DFT results

1. Ge(111):Br (1 Br per top Ge), etch step Br2(g) → Br (on a further Br) + Br (on the site's neighbour Br and a further Br), with none of the surface's bonds parted (the first reaction of Br2 near the Ge-Ge back bond of (*Ge)3GeBr), supercell cross-section 1.25 nm²: r2SCAN+rVV10 Δμ⊥ per cell (initial surface → TS, outward positive) -0.73 e Å, Hirshfeld charge of the reacting Ge in the TS 0.09 e, μ⊥(products adsorbed) − μ⊥(initial surface) per cell, positive toward the vacuum -0.51 e Å
2. α-quartz SiO2(0001) with a geminal silanol density of 9.7 nm⁻², etch step (*O)SiF3 + PF3(g) → *OPF2 + SiF4(g) (PF3 breaking the last Si-O back bond; once the site has reacted with 1 HF), supercell cross-section 1.44 nm²: r2SCAN+rVV10 dipole moment change Δμz per cell (z pointing out of the surface, after minus before the step, any volatile product removed) 0.34 e Å
3. Si(100)-2×1 surface with one OH and one H per dimer and all OH groups aligned on one side of the row, reaction O-H* + O-Sn(NMe2)3* → (O)2Sn(NMe2)2* + HNMe2 (later ligand exchange; following O-H* + Sn(NMe2)4 → O-Sn(NMe2)3* + HNMe2; the grafted Sn is bonded to one O of the surface), slab area 1.18 nm² per cell: r2SCAN+rVV10 (remark: may be largely strain) change in slab dipole per cell along the outward normal from before to after the step, once any volatile product has left -0.08 e Å
4. Si0.5Ge0.5(100)-(2×1), with one H on each dimer atom, etch step H2O2(g) → H2O (near the surface, with no covalent bond to it) + O (on a further Ge and its neighbour Ge), with the surface's Ge-Ge and Ge-Ge parted (the first reaction of H2O2 near the Ge-Ge back bond of (*Ge)(*Si)(*SiH)GeH), near the site: one Ge that starts bonded to Si at 2.38, Ge at 2.44, Ge at 2.44 and Ge at 2.46 Å, 1.22 nm² cell: r2SCAN+rVV10 (remark: one random arrangement of the alloy) Δμ⊥ per cell (initial surface → TS, outward positive) -0.14 e Å, Hirshfeld charge of the reacting Ge in the TS 0.05 e, μ⊥(products adsorbed) − μ⊥(initial surface) per cell, positive toward the vacuum -0.32 e Å